compound; space group; case; functional; remark; result
Cd2Pb2S3Se; Pmm2; -; PET-MAD-S 1.6 (machine-learned potential); -; volume 31.1 Å³ per atom
Cd2GeTe4; I-4; -; DFT-HSE06; without LO-TO splitting; top optical phonon 240 cm⁻¹
Ti2Bi; I4/mmm; -; WC; doubtful: it includes the strain energy of another functional's geometry; energy of formation -0.20 eV per atom
B5P3Sb2; R3m; +1% biaxial strain in the (0001) plane; DFT-r2SCAN; -; "energy relative to the unstrained cell 3.004 meV/atom; mean in-plane stress, positive in tension 3.320 GPa"
Cd2PbO4; C2/m, #12; -; DFT-PBEsol; without LO-TO splitting; top optical phonon 557 cm⁻¹
WCu3; Pm-3m, #221; on the lattice of WRu3; SCAN; -; net moment 0.48 μB per atom
Sc2N; P6_3mc, #186; -; DFT-HSE06; doubtful: it includes the strain energy of another functional's geometry; energy of formation -1.36 eV per atom
Pt2Mo-type VNi2; Immm; -2.4% biaxial strain in the (001) plane; MEAM (force field); doubtful: it relaxed to a cell whose proportions differ from the given one's by over 8%; "energy relative to the unstrained cell 16.15 meV/atom; mean in-plane stress, positive in tension -8.825 GPa"
ScZn2Si; P4/mmm, #123; -; DFT-PBEsol; -; "density of states within about 0.2 eV of the Fermi level 0.265 states/eV per atom; mean Fermi velocity 8.404 10⁵ m/s; shear modulus (Hill average) 70.65 GPa; Young's modulus (Hill average) 171.4 GPa; elastic constant C11 191.9 GPa; elastic constant C12 71.21 GPa"
ordered In0.5Ga0.5Sb; P-4m2, #115; +3.6% shear strain between [110] and [001]; DFT-r2SCAN; -; "mean distance to the nearest neighbour 2.719 Å; shortest distance from Sb to its first shell of neighbours 2.672 Å; longest distance from Sb to its first shell of neighbours 2.826 Å"
Al4AsBi3; P-43m, #215; -; OFR2; -; energy of formation -0.08 eV per atom
Ni7Ge; Fm-3m, #225; +3.6% biaxial strain in the (001) plane; HSE12; doubtful; "energy relative to the unstrained cell -13.43 meV/atom; mean in-plane stress, positive in tension 9.671 GPa"
Sn2PtS3Se3; P3m1, #156; at 2 GPa; PET-OMAD-S+D3(BJ) (machine-learned potential); doubtful: it relaxed to a cell whose proportions differ from the given one's by over 8%; lowest optical phonon at the zone centre (negative if imaginary) 43.49 cm⁻¹
Cd2C3; C2/m, #12; on the lattice of Mg2C3; DFT-HSE06; -; lowest optical phonon at the zone centre (negative if imaginary) 102.4 cm⁻¹
ordered Al0.75Ga0.25O; C2, #5; -; DFT-r2SCAN; -; energy of formation -2.36 eV per atom
Hg3Mn3Se4Te2; P3m1, #156; -; MACE-MPA-0 (machine-learned potential); not the ground state; lowest optical phonon at the zone centre (negative if imaginary) 16.34 cm⁻¹